Calculated properties

crystal & system & functional & remark & result \\
\hline
methylated amorphous SiO2 (a model of SiOCH), with 2.8 Si-CH3 and 1.4 OH per nm², carrying the product of O-H* + MoCp2H2 → O-MoH2(C5H5)* + CpH & reaction MoH2(C5H5)* + H2 → MoH3(C5H5)* + H* (with that H on an atom that held the fragment), 1.45 nm² cell, gas at 10 Pa & transition-state theory on HSE06-D3(BJ)//r2SCAN+rVV10 & not checked against measurements; one patch of a glass that a learned potential made; the slab may have a lower form; with estimated vibrations & Arrhenius activation energy of the reaction from the adsorbed state (250 °C) 1.36 eV; log10 of the rate constant of the reaction from the adsorbed state in s⁻¹ (250 °C) 0.2; log10 of the reverse rate constant in s⁻¹ (250 °C) 12.9; log10 of the forward rate per site in s⁻¹, ignoring the reverse reaction (250 °C) -8.6 \\
monoclinic HfO$_{2}$($\bar{1}$11) hydroxylated to 2.3 OH/nm² at terminal sites and 2.3 OH/nm² at bridging sites & HfCl4 adsorbed on a full inhibitor layer of (dimethylamino)trimethylsilane (bound by SiMe3(NMe2) + H* → SiC3H9* + C2H7N; 3.1 per nm²), 1.31 nm² periodic slab model & optB88-vdW//r2SCAN+rVV10 & not checked against measurements & molecular adsorption energy (negative if bound) -0.43 eV \\
clean Cu(111) surface & reaction CoCp(CO)2 → Co(C5H5)(CO)* + CO* (CoCp(CO)2 = dicarbonyl(cyclopentadienyl)cobalt) at a full inhibitor layer of butanethiol (bound by BuSH → C4H9S* + ½ H2; 6.1 per nm²), less one molecule per cell,, 1.48 nm² periodic slab model & r2SCAN+rVV10 & not checked against measurements & reaction energy (from the separated reactants to the adsorbed products) 0.89 eV \\
clean W(110) surface & bis(ethylcyclopentadienyl)ruthenium adsorbed on a full inhibitor layer of butanethiol (bound by BuSH → C4H9S* + ½ H2; 6.1 per nm²), 1.48 nm² periodic slab model & transition-state theory on optB88-vdW//r2SCAN+rVV10 & not checked against measurements; with estimated vibrations & log10 of the rate constant of molecular desorption in s⁻¹ (150 °C) 12.3 \\
NH$_{2}$/H-terminated Si(100)-(2×1) (one of each per dimer, all NH$_{2}$ on the same side of the dimer row) & bis(cyclopentadienyl)ruthenium adsorbed, 1.18 nm² slab cell, gas phase at 10 Pa & transition-state theory on optB88-vdW//r2SCAN+rVV10 & not checked against measurements & log10 of the equilibrium fractional coverage by the intact molecule, ignoring reactions (250 °C) -5.9 \\
clean Ru(0001) surface & tricarbonyl(trimethylenemethane)ruthenium adsorbed on a full inhibitor layer of 1,2-ethanedithiol (bound by ethanedithiol → C2H5S2* + ½ H2; 3.2 per nm²), 1.57 nm² periodic slab model & r2SCAN+rVV10 & not checked against measurements & molecular adsorption energy (negative if bound) -0.48 eV \\
bare TiN(100) slab & MoCl5 adsorbed on a full inhibitor layer of butylsilane (bound by SiH3(nBu) → SiC4H11* + ½ H2; 5.6 per nm²), less one molecule per cell,, 1.78 nm² slab cell, gas phase at 10 Pa & transition-state theory on rev-vdW-DF2//r2SCAN+rVV10 & not checked against measurements; the adsorbed precursor is ionized, so this holds only at about one per cell; with estimated vibrations & log10 of the equilibrium fractional coverage by the intact molecule, ignoring reactions (400 °C) -7.0 \\
clean Mo(110) surface & reaction Si(OH)(OtBu)3 → Si(OtBu)3* + OH* (Si(OH)(OtBu)3 = tris(tert-butoxy)(hydroxy)silane) at a full inhibitor layer of aniline (bound by aniline → C6H6N* + ½ H2; 2.6 per nm²), less one molecule per cell,, 1.54 nm² slab cell, gas phase at 10 Pa & transition-state theory on rev-vdW-DF2//r2SCAN+rVV10 & not checked against measurements; from a constrained structure, not a true saddle; the product can fall back, so it assumes a further step that takes 1 s; with estimated vibrations & log10 of the net rate per site in s⁻¹, ignoring competing reactions (150 °C) -8.8; log10 of the net rate per site in s⁻¹, ignoring competing reactions (250 °C) -8.7; log10 of the net rate per site in s⁻¹, ignoring competing reactions (350 °C) -9.9 \\